First-principles data

Task: estimate the GGA-PBEsol result for CdS (cadmium sulfide) (space group P3_121, No. 152).
Answer: calculated density 5.460 g/cm3, c-axis length 9.435 Å and avg. NN distance at the S site (4 neighbors) 2.552 Å
In experiments on CdS (greenockite, P63mc), the density is 4.9 g/cm³ (298 K).

Q: What does GGA-PBEsol give for PbHgSTe (space group I-4m2, No. 119)?
A: The density of states within about 0.2 eV of the Fermi energy is 0.299 states/eV per atom.

Task: estimate the r²SCAN result for Mg2CuHg3O6 (space group C2/m).
Answer: magnetic moment per atom 0.08 Bohr magnetons per atom

Q: What does HSEsol give for SrCuMnGe2 (strontium copper manganese germanide) (space group I-4m2, No. 119) (+1% uniaxial strain along [001]) (remark: doubtful)?
A: The strain energy per atom is 0.635 meV/atom and the uniaxial stress σ (positive in tension) is 0.980 GPa.